Computed values

| formula | case | method | remark | mean Cl-Zr ICOHP (added Cl bonded to 2 Zr) [eV] | mean Cl-Zr bond order ICOBI (added Cl bonded to 2 Zr) |
|---|---|---|---|---|---|
| hydroxylated monoclinic ZrO2(001), with 7.5 bridging OH per nm², after replacing 7.5 OH per nm² by Cl | 1.07 nm² cell | r2SCAN+rVV10 | from a provisional projection | -3.00 | 0.48 |